DFT results

When a single gas-phase pair of neutral P and Fe atoms (lowest state identified, atoms colliding head-on, vs. initial relative kinetic energy) is calculated with scalar-relativistic r2SCAN (remark: not checked against measurements), the minimum internuclear distance at a collision energy of 1000 eV is 0.4597 Å and the minimum internuclear distance at a collision energy of 3000 eV is 0.3046 Å.
When an isolated pair of neutral Ni and Se atoms (lowest electronic state found, head-on collision, by centre-of-mass energy) is calculated with scalar-relativistic MP2 (remark: not checked against measurements), the minimum internuclear distance at a collision energy of 3 eV is 1.551 Å, the minimum internuclear distance at a collision energy of 10 eV is 1.402 Å, the minimum internuclear distance at a collision energy of 30 eV is 1.218 Å and the minimum internuclear distance at a collision energy of 100 eV is 0.991 Å.
When an isolated pair of neutral B and P atoms (lowest electronic state found, head-on collision, by centre-of-mass energy) is calculated with scalar-relativistic PBE0 (remark: not checked against measurements), the minimum internuclear distance at a collision energy of 1000 eV is 0.2758 Å and the minimum internuclear distance at a collision energy of 3000 eV is 0.1505 Å.
We ran scalar-relativistic LDA on a single gas-phase pair of neutral Ge and Sn atoms (lowest state identified, atoms colliding head-on, vs. initial relative kinetic energy) (remark: not checked against measurements) and found that its minimum internuclear distance at a collision energy of 1 eV is 1.823 Å, its minimum internuclear distance at a collision energy of 3 eV is 1.741 Å, its minimum internuclear distance at a collision energy of 10 eV is 1.578 Å, its minimum internuclear distance at a collision energy of 30 eV is 1.366 Å, its minimum internuclear distance at a collision energy of 100 eV is 1.111 Å and its minimum internuclear distance at a collision energy of 300 eV is 0.887 Å.
When a single gas-phase pair of neutral Zn and W atoms (lowest state identified, atoms colliding head-on, vs. initial relative kinetic energy) is calculated with scalar-relativistic PBE0 (remark: not checked against measurements; lacks spin-orbit coupling, which matters here), the minimum internuclear distance at a collision energy of 1 eV is 2.086 Å, the minimum internuclear distance at a collision energy of 3 eV is 1.916 Å, the minimum internuclear distance at a collision energy of 10 eV is 1.656 Å, the minimum internuclear distance at a collision energy of 30 eV is 1.383 Å and the minimum internuclear distance at a collision energy of 100 eV is 1.104 Å.
We ran scalar-relativistic MP2 on a single gas-phase pair of neutral La and Au atoms (lowest state identified, atoms colliding head-on, vs. initial relative kinetic energy) (remark: not checked against measurements) and found that its minimum internuclear distance at a collision energy of 1 eV is 1.997 Å, its minimum internuclear distance at a collision energy of 3 eV is 1.915 Å, its minimum internuclear distance at a collision energy of 10 eV is 1.746 Å, its minimum internuclear distance at a collision energy of 30 eV is 1.530 Å, its minimum internuclear distance at a collision energy of 100 eV is 1.267 Å and its minimum internuclear distance at a collision energy of 300 eV is 1.030 Å.
When a single gas-phase pair of neutral He and Ar atoms (lowest state identified, atoms colliding head-on, vs. initial relative kinetic energy) is calculated with scalar-relativistic CCSD(T) (remark: the same calculation in r2SCAN missed its lab check on noble gases' repulsion below 80 eV), the minimum internuclear distance at a collision energy of 1000 eV is 0.1906 Å and the minimum internuclear distance at a collision energy of 3000 eV is 0.0963 Å.
We ran scalar-relativistic ωB97M-V on a single gas-phase pair of neutral La and Hg atoms (lowest state identified, atoms colliding head-on, vs. initial relative kinetic energy) (remark: not checked against measurements) and found that its minimum internuclear distance at a collision energy of 1000 eV is 0.784 Å and its minimum internuclear distance at a collision energy of 3000 eV is 0.578 Å.
When a single gas-phase pair of neutral Li and Si atoms (lowest state identified, atoms colliding head-on, vs. initial relative kinetic energy) is calculated with scalar-relativistic MP2 (remark: not checked against measurements), the minimum internuclear distance at a collision energy of 1000 eV is 0.2049 Å and the minimum internuclear distance at a collision energy of 3000 eV is 0.1073 Å.
When a single gas-phase pair of neutral K and Cr atoms (lowest state identified, atoms colliding head-on, vs. initial relative kinetic energy) is calculated with scalar-relativistic CCSD(T) (remark: not checked against measurements), the minimum internuclear distance at a collision energy of 10 eV is 1.534 Å, the minimum internuclear distance at a collision energy of 30 eV is 1.244 Å, the minimum internuclear distance at a collision energy of 100 eV is 0.933 Å, the minimum internuclear distance at a collision energy of 300 eV is 0.704 Å, the minimum internuclear distance at a collision energy of 1000 eV is 0.4838 Å and the minimum internuclear distance at a collision energy of 3000 eV is 0.3232 Å.
We ran scalar-relativistic LDA on a single gas-phase pair of neutral N and Cs atoms (lowest state identified, atoms colliding head-on, vs. initial relative kinetic energy) (remark: not checked against measurements) and found that its minimum internuclear distance at a collision energy of 1 eV is 1.612 Å, its minimum internuclear distance at a collision energy of 3 eV is 1.510 Å, its minimum internuclear distance at a collision energy of 10 eV is 1.343 Å, its minimum internuclear distance at a collision energy of 30 eV is 1.152 Å, its minimum internuclear distance at a collision energy of 100 eV is 0.916 Å and its minimum internuclear distance at a collision energy of 300 eV is 0.679 Å.
When a single gas-phase pair of neutral Se and Kr atoms (lowest state identified, atoms colliding head-on, vs. initial relative kinetic energy) is calculated with scalar-relativistic PBE0 (remark: not checked against measurements), the minimum internuclear distance at a collision energy of 1000 eV is 0.616 Å and the minimum internuclear distance at a collision energy of 3000 eV is 0.4309 Å.
When a single gas-phase pair of neutral O and P atoms (lowest state identified, atoms colliding head-on, vs. initial relative kinetic energy) is calculated with scalar-relativistic CCSD(T) (remark: not checked against measurements), the minimum internuclear distance at a collision energy of 1000 eV is 0.3244 Å and the minimum internuclear distance at a collision energy of 3000 eV is 0.194 Å.
We ran scalar-relativistic LDA on a single gas-phase pair of neutral Mn and Sb atoms (lowest state identified, atoms colliding head-on, vs. initial relative kinetic energy) (remark: not checked against measurements) and found that its minimum internuclear distance at a collision energy of 1000 eV is 0.613 Å and its minimum internuclear distance at a collision energy of 3000 eV is 0.4368 Å.
We ran scalar-relativistic MP2 on a single gas-phase pair of neutral Li and Al atoms (lowest state identified, atoms colliding head-on, vs. initial relative kinetic energy) (remark: not checked against measurements) and found that its minimum internuclear distance at a collision energy of 1000 eV is 0.1969 Å and its minimum internuclear distance at a collision energy of 3000 eV is 0.1028 Å.
We ran scalar-relativistic Hartree-Fock on a single gas-phase pair of neutral Al and Os atoms (lowest state identified, atoms colliding head-on, vs. initial relative kinetic energy) (remark: not checked against measurements; lacks spin-orbit coupling, which matters here) and found that its minimum internuclear distance at a collision energy of 1 eV is 1.968 Å, its minimum internuclear distance at a collision energy of 3 eV is 1.802 Å, its minimum internuclear distance at a collision energy of 10 eV is 1.572 Å, its minimum internuclear distance at a collision energy of 30 eV is 1.315 Å and its minimum internuclear distance at a collision energy of 100 eV is 1.033 Å.
When a single gas-phase pair of neutral Rh and Cs atoms (lowest state identified, atoms colliding head-on, vs. initial relative kinetic energy) is calculated with scalar-relativistic CCSD(T) (remark: not checked against measurements), the minimum internuclear distance at a collision energy of 1 eV is 1.917 Å, the minimum internuclear distance at a collision energy of 3 eV is 1.835 Å, the minimum internuclear distance at a collision energy of 10 eV is 1.673 Å, the minimum internuclear distance at a collision energy of 30 eV is 1.472 Å, the minimum internuclear distance at a collision energy of 100 eV is 1.218 Å and the minimum internuclear distance at a collision energy of 1000 eV is 0.722 Å.
When a single gas-phase pair of neutral Mo and Re atoms (lowest state identified, atoms colliding head-on, vs. initial relative kinetic energy) is calculated with scalar-relativistic PBE0 (remark: not checked against measurements; lacks spin-orbit coupling, which matters here), the minimum internuclear distance at a collision energy of 1 eV is 1.709 Å, the minimum internuclear distance at a collision energy of 3 eV is 1.647 Å, the minimum internuclear distance at a collision energy of 10 eV is 1.524 Å, the minimum internuclear distance at a collision energy of 30 eV is 1.365 Å and the minimum internuclear distance at a collision energy of 100 eV is 1.151 Å.
When an isolated pair of neutral Na and La atoms (lowest electronic state found, head-on collision, by centre-of-mass energy) is calculated with scalar-relativistic ωB97M-V (remark: not checked against measurements), the minimum internuclear distance at a collision energy of 1000 eV is 0.524 Å and the minimum internuclear distance at a collision energy of 3000 eV is 0.352 Å.
We ran scalar-relativistic ωB97M-V on a single gas-phase pair of neutral Y and Re atoms (lowest state identified, atoms colliding head-on, vs. initial relative kinetic energy) (remark: not checked against measurements; lacks spin-orbit coupling, which matters here) and found that its minimum internuclear distance at a collision energy of 1 eV is 1.881 Å, its minimum internuclear distance at a collision energy of 3 eV is 1.776 Å, its minimum internuclear distance at a collision energy of 10 eV is 1.602 Å, its minimum internuclear distance at a collision energy of 30 eV is 1.405 Å and its minimum internuclear distance at a collision energy of 100 eV is 1.165 Å.
We ran scalar-relativistic LDA on a single gas-phase pair of neutral Mg and Zr atoms (lowest state identified, atoms colliding head-on, vs. initial relative kinetic energy) (remark: not checked against measurements) and found that its minimum internuclear distance at a collision energy of 1 eV is 2.106 Å, its minimum internuclear distance at a collision energy of 3 eV is 1.905 Å, its minimum internuclear distance at a collision energy of 10 eV is 1.581 Å, its minimum internuclear distance at a collision energy of 30 eV is 1.296 Å, its minimum internuclear distance at a collision energy of 100 eV is 0.986 Å and its minimum internuclear distance at a collision energy of 300 eV is 0.715 Å.
When a single gas-phase pair of neutral S and Pb atoms (lowest state identified, atoms colliding head-on, vs. initial relative kinetic energy) is calculated with scalar-relativistic MP2 (remark: not checked against measurements; lacks spin-orbit coupling, which matters here), the minimum internuclear distance at a collision energy of 1 eV is 1.765 Å, the minimum internuclear distance at a collision energy of 3 eV is 1.709 Å, the minimum internuclear distance at a collision energy of 10 eV is 1.577 Å, the minimum internuclear distance at a collision energy of 30 eV is 1.377 Å and the minimum internuclear distance at a collision energy of 100 eV is 1.101 Å.
We ran scalar-relativistic r2SCAN on a single gas-phase pair of neutral Ni and I atoms (lowest state identified, atoms colliding head-on, vs. initial relative kinetic energy) (remark: not checked against measurements) and found that its minimum internuclear distance at a collision energy of 1 eV is 1.785 Å, its minimum internuclear distance at a collision energy of 3 eV is 1.708 Å, its minimum internuclear distance at a collision energy of 10 eV is 1.551 Å, its minimum internuclear distance at a collision energy of 30 eV is 1.346 Å, its minimum internuclear distance at a collision energy of 100 eV is 1.090 Å and its minimum internuclear distance at a collision energy of 300 eV is 0.868 Å.
We ran scalar-relativistic MP2 on a single gas-phase pair of neutral Ti and Mo atoms (lowest state identified, atoms colliding head-on, vs. initial relative kinetic energy) (remark: not checked against measurements; far from CCSD(T), as second order isn't enough) and found that its minimum internuclear distance at a collision energy of 1 eV is 1.456 Å, its minimum internuclear distance at a collision energy of 3 eV is 1.424 Å, its minimum internuclear distance at a collision energy of 10 eV is 1.341 Å and its minimum internuclear distance at a collision energy of 30 eV is 1.205 Å.
When a single gas-phase pair of neutral Ba and Hf atoms (lowest state identified, atoms colliding head-on, vs. initial relative kinetic energy) is calculated with scalar-relativistic CCSD(T) (remark: not checked against measurements), the minimum internuclear distance at a collision energy of 1000 eV is 0.752 Å.
When a single gas-phase pair of neutral Mn and Ba atoms (lowest state identified, atoms colliding head-on, vs. initial relative kinetic energy) is calculated with scalar-relativistic LDA (remark: not checked against measurements), the minimum internuclear distance at a collision energy of 1 eV is 1.850 Å, the minimum internuclear distance at a collision energy of 3 eV is 1.738 Å, the minimum internuclear distance at a collision energy of 10 eV is 1.550 Å, the minimum internuclear distance at a collision energy of 30 eV is 1.338 Å, the minimum internuclear distance at a collision energy of 100 eV is 1.081 Å and the minimum internuclear distance at a collision energy of 300 eV is 0.856 Å.
We ran scalar-relativistic PBE0 on a single gas-phase pair of neutral Kr and Ba atoms (lowest state identified, atoms colliding head-on, vs. initial relative kinetic energy) (remark: not checked against measurements) and found that its minimum internuclear distance at a collision energy of 1000 eV is 0.697 Å and its minimum internuclear distance at a collision energy of 3000 eV is 0.4901 Å.
When an isolated pair of neutral Cr and Tl atoms (lowest electronic state found, head-on collision, by centre-of-mass energy) is calculated with scalar-relativistic PBE0 (remark: not checked against measurements; lacks spin-orbit coupling, which matters here), the minimum internuclear distance at a collision energy of 1 eV is 2.174 Å, the minimum internuclear distance at a collision energy of 3 eV is 1.992 Å, the minimum internuclear distance at a collision energy of 10 eV is 1.727 Å, the minimum internuclear distance at a collision energy of 30 eV is 1.455 Å and the minimum internuclear distance at a collision energy of 100 eV is 1.147 Å.
We ran scalar-relativistic r2SCAN on a single gas-phase pair of neutral Kr and Xe atoms (lowest state identified, atoms colliding head-on, vs. initial relative kinetic energy) (remark: this method missed its lab check on noble gases' repulsion below 80 eV) and found that its minimum internuclear distance at a collision energy of 1 eV is 2.841 Å, its minimum internuclear distance at a collision energy of 3 eV is 2.487 Å, its minimum internuclear distance at a collision energy of 10 eV is 2.070 Å, its minimum internuclear distance at a collision energy of 30 eV is 1.672 Å, its minimum internuclear distance at a collision energy of 100 eV is 1.273 Å and its minimum internuclear distance at a collision energy of 300 eV is 0.962 Å.
When a single gas-phase pair of neutral Ca and La atoms (lowest state identified, atoms colliding head-on, vs. initial relative kinetic energy) is calculated with scalar-relativistic LDA (remark: not checked against measurements), the minimum internuclear distance at a collision energy of 1 eV is 2.151 Å, the minimum internuclear distance at a collision energy of 3 eV is 1.988 Å, the minimum internuclear distance at a collision energy of 10 eV is 1.730 Å, the minimum internuclear distance at a collision energy of 30 eV is 1.451 Å, the minimum internuclear distance at a collision energy of 100 eV is 1.133 Å and the minimum internuclear distance at a collision energy of 300 eV is 0.861 Å.
We ran scalar-relativistic PBE0 on a single gas-phase pair of neutral Lu and Pt atoms (lowest state identified, atoms colliding head-on, vs. initial relative kinetic energy) (remark: not checked against measurements) and found that its minimum internuclear distance at a collision energy of 300 eV is 0.984 Å, its minimum internuclear distance at a collision energy of 1000 eV is 0.760 Å and its minimum internuclear distance at a collision energy of 3000 eV is 0.579 Å.
We ran scalar-relativistic CCSD(T) on an isolated pair of neutral Li and Au atoms (lowest electronic state found, head-on collision, by centre-of-mass energy) (remark: not checked against measurements) and found that its minimum internuclear distance at a collision energy of 1000 eV is 0.358 Å and its minimum internuclear distance at a collision energy of 3000 eV is 0.2238 Å.